Simulation summary

- ordered In0.75Ga0.25P (R3m, rhombohedral): LAK (remark: doubtful: it includes the strain energy of another functional's geometry) E_form -0.46 eV atom⁻¹
- SnZnNa2SeS3 (Cm, monoclinic): DFT-r2SCAN E_form -0.94 eV atom⁻¹
- LiYSn2 (I4/mmm): DFT-r2SCAN E_form -0.55 eV atom⁻¹
- Mn4C5 (I4/m, tetragonal): DFT-r2SCAN E_form 0.57 eV atom⁻¹
- Zr2HfO (Cmmm, orthorhombic): SOGGA (remark: doubtful: it includes the strain energy of another functional's geometry) E_form -1.44 eV atom⁻¹
- ZnCd2Se3 (I212121): optPBE-vdW E_form -0.53 eV atom⁻¹
- YRuSi (P4/nmm): r2SCAN+rVV10 E_form -0.90 eV atom⁻¹
- ReW2TaP4 (P-6m2, hexagonal): PBEsol+SOC (remark: doubtful: it includes the strain energy of another functional's geometry) E_form -0.51 eV atom⁻¹
- ZnSe2C2O6F6 (R-3, rhombohedral): r2SCAN+D4 (remark: doubtful: it includes the strain energy of another functional's geometry) E_form -1.21 eV atom⁻¹
- Ag4AuCu (C2/m, monoclinic): MS-B86bl (remark: doubtful: it includes the strain energy of another functional's geometry) E_form 0.02 eV atom⁻¹
- BiScO4 (P2/c, monoclinic): DFT-r2SCAN E_form -2.14 eV atom⁻¹
- Na2HgSe2 (I4/mmm): r2SCAN+D3(BJ) E_form -0.87 eV atom⁻¹
- TaHf3P (Pm-3m, cubic): MACE-MPA-0 (machine-learned potential) E_form -0.02 eV atom⁻¹
- ordered In0.125Ga0.375Al0.5As (R3m, rhombohedral): MACE-MPA-0 (machine-learned potential) E_form -0.39 eV atom⁻¹
- In5YMg2O2 (I4/mmm, tetragonal): r2SCAN+rVV10 (remark: doubtful: it includes the strain energy of another functional's geometry) E_form -0.59 eV atom⁻¹
- ZnTiHf (P4/nmm, tetragonal): MACE-MPA-0 (machine-learned potential) E_form -0.15 eV atom⁻¹